formula; symmetry; system; measured; theory; remark; result
Hg3SSe2; Cm; Cd substituting for Hg (next to 1 S and 3 Se), 1 in 18; -; DFT-HSE06; -; substitution energy E_sub -0.95 eV
Ag6Mo2O7F3Cl; P3m1; S substituting for O (site 2 of 3), 1 in 14; -; DFT-PBEsol; -; substitution energy E_sub 1.64 eV
orthorhombic Mg2GeO4; Fddd; -; Mg2GeO4 (spinel, Fd-3m): optical gap 5.1 eV (film, spectroscopic ellipsometry); DFT-HSE06; -; "computed largest gap near E_F 4.989 eV; computed HOMO-LUMO gap 4.989 eV"
tetragonal KAg2SbSe4; I-42m; (1 0 0) face, film 17.5 angstroms in thickness; -; DFT-r2SCAN; doubtful: the cells may differ in a second way, such as a distortion that only some of them made, so their differences needn't come from the stated change; γ_surf 0.14 J m⁻²
CrIr2; Cmcm; (001) surface, 8.5 Å film; -; DFT-PBEsol; -; γ_surf 2.96 J m⁻²
Ba4CaF10; I4/m; neutral Ca-on-Ba antisite, 30-atom cell; -; DFT-HSE06; -; "mean outward relaxation of the nearest neighbours around the defect -0.176 Å; largest displacement magnitude among host-lattice atoms 0.266 Å"
SrSbO2Cl; P21/m; -; -; HSEsol; -; computed band gap 4.42 eV
tetragonal BeCd2SeTe2; I-4m2; (1 0 0) face, film 6.4 angstroms in thickness; -; DFT-PBEsol; -; CBM depth below vacuum 4.01 eV